DFT results

Compound & Symmetry & Functional & Result \\
\hline
Pr$_{5}$Sn$_{3}$ & I4/mcm & r²SCAN & bulk modulus B 52 GPa \\
nickel(II) diselenite & Pbcn & r²SCAN+U & electric field gradient (EFG) V$_{zz}$ at nickel nuclei -1.51 ×10²¹ V/m²; EFG asymmetry (Ni) 0.19; magnitude of the Ni quadrupole coupling constant 5.91 MHz; highest ν$_{NQR}$(Ni) 2.97 MHz; electric field gradient (EFG) V$_{zz}$ at selenium nuclei -36.7 ×10²¹ V/m²; EFG asymmetry (Se) 0.49 \\